{"formula": "aqueous C6H5N3", "case": "singlet, protonated at ring N; ligand, in any protonation state: benzotriazole", "xc": "B3LYP-D4/C-PCM with 12 explicit outer waters", "mean number of hydrogen bonds donated to the outer waters": 1, "mean number of hydrogen bonds accepted from the outer waters": 2}
{"formula": "aqueous C2H4O7P2⁴⁻", "case": "singlet, protonated at alcohol O; ligand, in any protonation state: 1-hydroxyethane-1,1-diphosphonate", "xc": "B3LYP-D4/C-PCM with 12 explicit outer waters", "mean number of hydrogen bonds donated to the outer waters": 0.0, "mean number of hydrogen bonds accepted from the outer waters": 14.7}
{"formula": "CH₄N₂O in aqueous solution", "case": "singlet; ligand, in any protonation state: urea", "xc": "B3LYP-D4/C-PCM with 12 explicit outer waters", "mean number of hydrogen bonds donated to the outer waters": 2.3, "mean number of hydrogen bonds accepted from the outer waters": 3}
{"formula": "aqueous C6H20N4²⁺", "case": "singlet, protonated at amine N ×2; ligand, in any protonation state: triethylenetetramine", "xc": "B3LYP-D4/C-PCM with 12 explicit outer waters", "mean number of hydrogen bonds donated to the outer waters": 2.7, "mean number of hydrogen bonds accepted from the outer waters": 1}
{"formula": "aqueous C7H6O3", "case": "singlet, protonated at carboxyl O and phenolic O; ligand, in any protonation state: salicylate", "xc": "B3LYP-D4/C-PCM with 12 explicit outer waters", "mean number of hydrogen bonds donated to the outer waters": 1, "mean number of hydrogen bonds accepted from the outer waters": 3.3}
{"formula": "C₂H₄O₂ in aqueous solution", "case": "singlet, protonated at carboxyl O; ligand, in any protonation state: acetate", "xc": "B3LYP-D4/C-PCM with 12 explicit outer waters", "mean number of hydrogen bonds donated to the outer waters": 1, "mean number of hydrogen bonds accepted from the outer waters": 2.3}
{"formula": "C₂H₆O₂ in aqueous solution", "case": "singlet, protonated at alcohol O ×2; ligand, in any protonation state: ethylene glycol", "xc": "B3LYP-D4/C-PCM with 12 explicit outer waters", "mean number of hydrogen bonds donated to the outer waters": 2, "mean number of hydrogen bonds accepted from the outer waters": 3}
{"formula": "C₂H₄O₃ in aqueous solution", "case": "singlet, protonated at alcohol O and carboxyl O; ligand, in any protonation state: glycolate", "xc": "B3LYP-D4/C-PCM with 12 explicit outer waters", "mean number of hydrogen bonds donated to the outer waters": 2, "mean number of hydrogen bonds accepted from the outer waters": 3.3}
{"formula": "C₃H₃O₄ monoanion in an aqueous medium", "case": "singlet, closed by a hydrogen bond from an acidic OH to another of its oxygens, protonated at carboxyl O; ligand, in any protonation state: malonate", "xc": "B3LYP-D4/C-PCM with 12 explicit outer waters", "remark": "a structure keeps a stray imaginary mode", "mean number of hydrogen bonds donated to the outer waters": 0.0, "mean number of hydrogen bonds accepted from the outer waters": 6.3}
{"formula": "aqueous C4H15N3²⁺", "case": "singlet, protonated at amine N ×2; ligand, in any protonation state: diethylenetriamine", "xc": "B3LYP-D4/C-PCM with 12 explicit outer waters", "mean number of hydrogen bonds donated to the outer waters": 4.7, "mean number of hydrogen bonds accepted from the outer waters": 0.7}
{"formula": "aqueous C10H14N2O8²⁻", "case": "singlet, protonated at amine N ×2; ligand, in any protonation state: ethylenediaminetetraacetate", "xc": "B3LYP-D4/C-PCM with 12 explicit outer waters", "mean number of hydrogen bonds donated to the outer waters": 0.0, "mean number of hydrogen bonds accepted from the outer waters": 11.3}
{"formula": "C₄H₅NO₄²⁻ in water", "case": "singlet; ligand, in any protonation state: L-aspartate", "xc": "B3LYP-D4/C-PCM with 12 explicit outer waters", "mean number of hydrogen bonds donated to the outer waters": 0.0, "mean number of hydrogen bonds accepted from the outer waters": 9.7}